Calculated properties

r²SCAN on HSE06 geometries gives Li on Ga's site next to Si on Ga's site in wurtzite GaN in P63mc (charge +1, spin 1, about C1 symmetry, nucleus: Ga with 4 N at 1.93 to 1.98 Å, 1.94 Å from the atom with the most spin) a quadrupole coupling eQVzz/h of ⁶⁹Ga of -10.9 MHz and a net spin on the atom (in its Voronoi cell) of -0.006 electrons.
DD-PBE0 on HSE06 geometries gives Ti_Ga-Li_Ga in beta-Ga₂O₃ in No. 12 (charge 0, spin 1/2, on the Ga site with 4 O at a mean 1.84 Å and the Ga site with 6 O at a mean 2.00 Å, about C1 symmetry, nucleus: Ga with 4 O at 1.82 to 1.86 Å, 3.3 Å from the atom with the most spin) a quadrupole coupling eQVzz/h of ⁶⁹Ga of 16.5 MHz and a net spin on the atom (in its Voronoi cell) of -0.002 electrons.